PBEsol run on cubic Laves phase Ir₂Y, neutral interstitial H atom, 24-atom host supercell (remark: doubtful: the average over energy may be far from the value at the Fermi level itself, and can even change the other way) finished: DOS within ~0.4 eV of EF = 0.693 states/eV per atom
r2SCAN run on InAl₃P₄ (P4̄3m), neutral interstitial Li atom, 32-atom supercell, elemental reference states (remark: doubtful: it includes the strain energy of another functional's geometry) finished: formation enthalpy = 0.61 eV
PET-OMat-S (machine-learned potential) run on MoW₃Ta (Fmm2) (remark: without LO-TO splitting) finished: highest-frequency Γ mode without LO–TO splitting = 225 cm^-1
PW91 run on Mo₂Fe (P3̄m1), (112̄0) surface plane, 8.7 Å thick film (remark: doubtful: it includes the strain energy of another functional's geometry) finished: surface energy γ = 2.64 J m⁻²
PBEsol run on Cd₃Pd (Pm3̄m), substitutional Fe on the Pd site, sublattice concentration 1/8 finished: a = 4.156 Å, ⟨d⟩ from the doped site to its 12 NNs = 2.926 Å, ΔV/V (per-atom volumes) = -0.256 %
WC run on NbTiSiGe (Cm), (010) surface plane, 3.6 Å thick film finished: DOS within ~0.2 eV of EF = 0.902 states/eV per atom
LDA run on rock-salt nickel oxide, (110) surface plane, 4.3 Å thick film (remark: doubtful) finished: mean nearest-neighbour distance = 1.933 Å, slab thickness d between the centres of the outermost atoms = 2.719 Å, min. internuclear distance = 1.891 Å
PBEsol run on HfTi3O8 (Immm), neutral Ti vacancy (site 1 of 2), 36-atom cell finished: average outward breathing displacement of the defect's nearest neighbours = 0.180 Å, largest displacement magnitude among host-lattice atoms = 0.298 Å
PBE+D3(BJ) run on HfSe2 (P-3m1), As substituting for Se, under -0.75% of biaxial strain in the (0001) plane, 1 in 18 finished: a = 3.687 Å, lattice parameter c = 6.024 Å, ⟨d⟩ from the doped site to its 3 NNs = 2.650 Å, ΔV/V (per-atom volumes) = -1.164 %
r2SCAN run on Al₂Ga₃In₃P₈ (C2) (remark: doubtful: it includes the strain energy of another functional's geometry) finished: ΔH_mix relative to Ga₃AlP₄ (Pmm2) and In₃AlP₄ (Pmm2) = 8.973 meV atom⁻¹
LAK run on tantalum carbide (P6₃mc), substitutional P on the Ta site (site 2 of 2), sublattice concentration 1/16 finished: DOS within ~0.4 eV of EF = 0.300 states/eV per atom
PBEsol run on MgLi₂Si (P4̄3m), substitutional P on the Si site, sublattice concentration 1/8 finished: substitution energy = -0.64 eV
HSE06 run on thorium oxyselenide (P4/nmm), (100) surface plane, 10.0 Å thick film finished: VBM depth below vacuum = 4.76 eV
PBEsol run on HfRbKCl₆ (F4̄3m) (remark: doubtful) finished: average electron effective mass = 1.35 m0
LDA run on Nb₃B₂ (P4/mbm), substitutional P on the B site, sublattice concentration 1/12 finished: substitution energy = -0.61 eV
LDA run on bismuth selenoiodide (Pnma), substitutional S on the I site, sublattice concentration 1/8 finished: substitution energy = 2.08 eV